bare W(110) versus amorphous SiO2 with 4.1 OH per nm², initial uptake of dichlorobis(cyclopentadienyl)hafnium after the inhibitor (dimethylamino)trimethylsilane (100 Pa; a layer with a one-molecule gap in each cell wherever it stays), precursor at 10 Pa
functional: transition-state theory on rev-vdW-DF2//r2SCAN+rVV10 (no better than guessing on published processes)
remark: this method missed its lab check on sticking probabilities; first steps on ideal surfaces, not a film's selectivity; one patch of a glass that a learned potential made; the limits are for a further step that takes 1 s or no time; the reference surface relaxed to a lower form; the slab has a lower form; this approach missed its lab check on selectivity; uptake on SiO2 may be too high; uptake on W(110) may be too high
lower limit of log10 of the uptake rate on W(110) over that on SiO2 (250 °C): 12.5
upper limit of log10 of the uptake rate on W(110) over that on SiO2 (250 °C): 13.5